r²SCAN+rVV10 run on C12H36GaI3O6S6 in R-3, rhombohedral finished: calculated minimum direct band gap with spin-orbit coupling = 3.39 eV